Calculated properties

According to r²SCAN with HSE06 band edges, the Ge (110)–CaSi$_2$ interface has a Φ$_{Bn}$ of 0.802 eV and a Φ$_{Bp}$ of -0.150 eV.

At the r²SCAN+rVV10 with HSE06 band edges level, cubic BaSnO$_3$ (110) with a trigonal BaMg$_2$Bi$_2$ (0001) overlayer, lattice match 2 shows a valence-band edge of the film above that of the substrate of 3.16 eV and a conduction-band edge of the film above that of the substrate of 1.15 eV.

At the r²SCAN+rVV10 level, fcc Pt (100) on a tetragonal Zr$_3$Te (110) substrate, lattice match 2 shows a work of separation per unit area of 6.20 J/m², a shortest nearest-neighbour distance across the interface of 2.46 Å and a V$_{CPD}$ of 2.29 eV.

At the r²SCAN+rVV10 level, rhombohedral La$_4$Ti$_3$O$_{12}$ (01$\bar{1}$2) on a TiO$_2$ (101) (P4$_2$/mnm) substrate shows a work of separation per unit area of 1.79 J/m², a shortest nearest-neighbour distance across the interface of 1.82 Å and an interface dipole Δ of -2.71 eV.

According to r²SCAN+rVV10 with HSE06 band edges, R-3m Sb(0001) on C2/m NiPS3(001) (remark: this method failed a lab check: a barrier's change between two metals on one substrate) has a Φ$_{Bn}$ of 0.950 eV and a Φ$_{Bp}$ of 2.04 eV.

At the r²SCAN+rVV10 level, orthorhombic Cu$_3$Sn (100) on a stannite Cu$_2$CdGeTe$_4$ (110) substrate shows a shortest nearest-neighbour distance across the interface of 2.36 Å and an interface dipole Δ of -0.222 eV.

At the r²SCAN+rVV10 with HSE06 band edges level, cubic ZrMo$_2$ (100)/trigonal Ag$_2$BaS$_2$ (0001) (remark: this method failed a lab check: a barrier's change between two metals on one substrate) shows a Φ$_{Bn}$ of 0.149 eV and a Φ$_{Bp}$ of 1.84 eV.

According to HSE06 + SOC, the junction between Ga$_{0.125}$In$_{0.875}$As and In$_{0.8125}$Al$_{0.0625}$Ga$_{0.125}$As$_{0.25}$P$_{0.75}$, strained to In$_{0.875}$Al$_{0.125}$As (001) has a conduction-band edge of the second layer above that of the first layer of 0.425 eV, a valence-band edge of the first layer above that of the second layer of 0.190 eV, a theoretical E$_g$(first layer) of 0.338 eV and a theoretical E$_g$(second layer) of 0.953 eV.

According to HSE06 without dispersion (on r²SCAN+D4's structures), Bi1 Te3 Y1 in R3m, #160 (scheme: MBD-FI, parts: layers) has a HSE06 exfoliation energy without dispersion correction of 5.2 meV/Å^2.

According to r²SCAN+rVV10, Fm-3m ThN(110) on R-3m Sr2NBr(10-11), fit 2 has a shortest nearest-neighbour distance across the interface of 2.16 Å and an interface dipole Δ of 1.44 eV.

At the r²SCAN+rVV10 level, Fm-3m PaN(100) on Fm-3m Au(111) shows a work of separation per unit area of 2.72 J/m², a shortest nearest-neighbour distance across the interface of 3.01 Å and a V$_{CPD}$ of -2.54 eV.

According to r²SCAN+rVV10, orthorhombic GeAsSe (001) on a thortveitite-type In$_2$Si$_2$O$_7$ (110) substrate has a work of separation per unit area of 0.296 J/m², a shortest nearest-neighbour distance across the interface of 2.92 Å and an interface dipole Δ of -0.440 eV.

According to r²SCAN+rVV10, hexagonal Sr (0001) on a hexagonal Ti$_3$Se$_4$ (10$\bar{1}$0) substrate, lattice match 3 has a work of separation per unit area of 1.43 J/m², a shortest nearest-neighbour distance across the interface of 2.86 Å and a V$_{CPD}$ of -1.81 eV.

At the r²SCAN+rVV10 level, monoclinic Ga$_4$GeO$_8$ (001) on a delafossite CuCrO$_2$ (1$\bar{1}$02) substrate shows a work of separation per unit area of 2.08 J/m², a shortest nearest-neighbour distance across the interface of 1.93 Å and an interface dipole Δ of 1.25 eV.

At the r²SCAN+rVV10 level, fcc Pd (100) on a monoclinic Y$_2$GeO$_5$ (20$\bar{1}$) substrate shows a shortest nearest-neighbour distance across the interface of 2.05 Å and an interface dipole Δ of 1.02 eV.

At the r²SCAN+rVV10 level, hexagonal ScAl$_3$C$_3$ (10$\bar{1}$4) on a tetragonal SnO$_2$ (110) substrate shows a work of separation per unit area of 3.11 J/m², a shortest nearest-neighbour distance across the interface of 1.78 Å and an interface dipole Δ of -0.629 eV.

According to r²SCAN with HSE06 band edges, Nb$_3$Sb in contact with amorphous ZrO$_2$ (remark: a learned potential made the glass; doubtful) has a Φ$_{Bp}$ of 3.88 eV.

At the r²SCAN+rVV10 with HSE06 band edges level, a bilayer with GeBi$_2$Te$_4$ on top of GaS (remark: this method failed a lab check: barrier for holes) shows a valence-band edge of the bottom layer above that of the top layer of -1.45 eV.

According to r²SCAN+rVV10, B2 ErMg (100) on an orthorhombic NiSi (111) substrate, lattice match 4 has a work of separation per unit area of 3.64 J/m², a shortest nearest-neighbour distance across the interface of 2.45 Å and a V$_{CPD}$ of -1.42 eV.

According to r²SCAN+rVV10, Pnma Ni3B(001) on P42/nmc ZrO2(101) has a shortest nearest-neighbour distance across the interface of 1.92 Å and an interface dipole Δ of 0.619 eV.

At the r²SCAN+rVV10 level, hexagonal Mg (10$\bar{1}$0) on a 4H SiC (10$\bar{1}$0) substrate, lattice match 3 shows a shortest nearest-neighbour distance across the interface of 2.26 Å and an interface dipole Δ of -0.920 eV.

According to r2SCAN meta-GGA, monoclinic Sc$_2$O$_3$ has a net spin moment of 0.00 Bohr magnetons per atom.

At the a dielectric-dependent hybrid + SOC level, the junction between β-Ga$_{0.5}$Al$_{1.5}$O$_3$ and β-Ga$_{1.25}$Al$_{0.75}$O$_3$, strained to β-Al$_{1.25}$Ga$_{0.75}$O$_3$ (010) shows a conduction-band edge of the second layer above that of the first layer of -0.752 eV, a theoretical E$_g$(first layer) of 7.00 eV and a theoretical E$_g$(second layer) of 6.10 eV.

According to r²SCAN+rVV10 with HSE06 band edges, P-6m2 MoC(10-11) on P4/nmm SnO(001) (remark: this method failed a lab check: a barrier's change between two metals on one substrate) has a Φ$_{Bn}$ of -0.220 eV and a Φ$_{Bp}$ of 0.463 eV.